Computed values

Compound, Space group, Functional, Remark, ΔEf [eV/atom]
calcium beryllium zinc sulfide CaBeZn2S4, "P3m1, #156", GGA-PBEsol, -, -1.03
ordered BeMgSe1.5Te0.5, "R3m, #160", PET-MAD-S 1.6 (machine-learned potential), -, -0.96
ordered In0.5Al0.5Sb, "P2/m, #10", r²SCAN, -, 0.08
ordered CsBeBr0.5Cl2.5, "Cm, #8", r²SCAN, -, -1.93
zinc indium aluminum sulfide Zn3InAlS6, "R3, #146", PET-OMat-S (machine-learned potential), -, -0.81
LaPdCuGa intermetallic, "R3m, #160", GGA-PBEsol, -, -0.56
magnesium gallium oxide Mg3Ga2O6, "R3m, #160", LDA, doubtful: it includes the strain energy of another functional's geometry, -2.63
ordered Al0.5Ga1.5PN, "I4/mmm, #139", PET-OMAD-S (machine-learned potential), -, 0.15
Rb2NbSeCl5, "I4mm, #107", GGA-PBEsol, -, -1.57
MgCu2GeTe3Se, Cm, GGA-PBEsol, -, -0.28
LaIrGa3 intermetallic, "I4mm, #107", HSE06, -, -0.77
Ti2NbSn intermetallic, "Ama2, #40", GGA-PBEsol, -, -0.31
In2Al3GaAs4Sb2, Cm, HSE06, -, -0.37
niobium molybdenum sulfide Nb3MoS8, "R3m, #160", r²SCAN, doubtful: it includes the strain energy of another functional's geometry, -1.16
rubidium palladium cadmium chloride Rb2PdCd2Cl8, "C2/m, #12", r²SCAN+D3(BJ)-ATM, -, -1.53
WPt, P4/nmm, GGA-PBEsol, -, -0.21